Crystal	System	Method	Remark	Chromium-53 nuclear quadrupole coupling constant (NQCC) [MHz]
hexagonal lanthanum oxide	substitutional Cr on the La site (CrLa), charge +1, spin 1, about C3v symmetry, nucleus: Cr with 4 O at 1.77 to 1.82 Å, part of the defect and with the most spin	r²SCAN on HSE06 geometries	not checked against measurements	-2.11